DFT results

r2SCAN gives HfAlB4 (Pmmm) (remark: doubtful: it includes the strain energy of another functional's geometry) a mixing energy relative to HfB₂ and AlB₂ in the P6/mmm structure of 84.75 meV per atom.